compound & space group & method & C44 [GPa] & C55 [GPa] & C66 [GPa] & C15 [GPa] & C25 [GPa] & C35 [GPa] \\
\hline
Ga$_2$MgTeS$_6$ & C2/c & DFT (r2SCAN) & 29.5 & 23.2 & 24.6 & -0.7 & -2.7 & -0.6 \\